Formula & Space group & Case & Theory & Result \\
\hline
TiRu$_{3}$Al$_{2}$ & P$\bar{3}$m1, trigonal & - & DFT (r2SCAN) & c-axis resistivity–mean free path product 11.98 10⁻¹⁶ Ω m² \\
CaCu$_{2}$Si$_{2}$ & I4/mmm, tetragonal & - & DFT (r2SCAN) & c-axis resistivity–mean free path product 10.01 10⁻¹⁶ Ω m² \\
Be (beryllium) & P6$_{3}$/mmc, hexagonal & at 2.5 GPa & DFT (LDA) & c-axis resistivity–mean free path product 25.53 10⁻¹⁶ Ω m² \\
LaIrSi$_{3}$ & I4mm, tetragonal & +2% biaxial strain in the (001) plane, other dimensions held & DFT-PBEsol & c-axis resistivity–mean free path product 18.09 10⁻¹⁶ Ω m²; total energy per atom referenced to zero strain 12.73 meV atom⁻¹; mean in-plane stress σ$_{∥}$ (positive = tensile) 5.507 GPa \\
CaNi$_{2}$P$_{2}$ & I4/mmm, tetragonal & on the lattice of YNi2P2 & DFT-PBEsol & c-axis resistivity–mean free path product 9.482 10⁻¹⁶ Ω m² \\
Mo3Ru2Al & P4/mmm & on the lattice of Ta3Ru2Al & DFT (r2SCAN) & c-axis resistivity–mean free path product 40.64 10⁻¹⁶ Ω m² \\
ZrScN$_{2}$ & P4/mmm, tetragonal & 1 + 1 superlattice & DFT-PBEsol & c-axis resistivity–mean free path product 10.86 10⁻¹⁶ Ω m² \\
CaPt$_{5}$ & P6/mmm, hexagonal & - & DFT-PBEsol & c-axis resistivity–mean free path product 8.611 10⁻¹⁶ Ω m² \\